PW91 predicts that MgZnGe2O6 (space group R3) has an effective mass of electrons of 0.28 m_0.
PBE gives Hf2O8TiZr (space group Pmm2, #25) (remark: doubtful: the differences between the cells may be largely numerical noise or rounding) an effective mass of electrons of 1.30 m_0.
mBJ gives O5PbW (space group Pm, #6) an effective mass of electrons of 0.46 m_0.
PBE+D3(BJ) predicts that W4Se7S (space group Cm) (+1.5% shear strain between [001] and [010]) (remark: doubtful) has an effective mass of electrons of 0.45 m_0.